{"formula": "GaGe2Si4As", "sg": "R3m", "xc": "DFT-r2SCAN", "total magnetic moment per atom [Bohr magnetons per atom]": 0.00}
{"formula": "SrGdTiVO6", "sg": "P21", "xc": "DFT-r2SCAN", "remark": "the magnetic order is undecided", "total magnetic moment per atom [Bohr magnetons per atom]": 0.50}
{"formula": "SrWON2", "sg": "Pna2_1", "xc": "rev-vdW-DF2", "total magnetic moment per atom [Bohr magnetons per atom]": 0.00}
{"formula": "CaSn3Ge4Te8", "sg": "Cm", "xc": "r²SCAN+rVV10", "total magnetic moment per atom [Bohr magnetons per atom]": 0.00}
{"formula": "Cs2TlNiO3", "sg": "P-1", "xc": "r²SCAN+U", "total magnetic moment per atom [Bohr magnetons per atom]": 0.00}
{"formula": "LiThSb2", "sg": "P4/nmm", "xc": "optB86b-vdW", "total magnetic moment per atom [Bohr magnetons per atom]": 0.00}
{"formula": "Mn3FeRh6", "sg": "Cm", "xc": "DFT-r2SCAN", "total magnetic moment per atom [Bohr magnetons per atom]": 0.80}
{"formula": "LaSn6Ru3IrTe6", "sg": "R-3", "xc": "DFT-PBEsol", "total magnetic moment per atom [Bohr magnetons per atom]": 0.00}
{"formula": "calcium copper titanium oxide", "sg": "Im-3", "xc": "r²SCAN+U", "total magnetic moment per atom [Bohr magnetons per atom]": 0.00}
{"formula": "Ba2BiMgO6", "sg": "Fm-3m", "xc": "r²SCAN+rVV10", "total magnetic moment per atom [Bohr magnetons per atom]": 0.10}
{"formula": "MgScN2", "sg": "R-3m", "xc": "DFT-r2SCAN", "total magnetic moment per atom [Bohr magnetons per atom]": 0.18}
{"formula": "Cu3AsO3", "sg": "I-43d", "xc": "r²SCAN+U", "total magnetic moment per atom [Bohr magnetons per atom]": 0.00}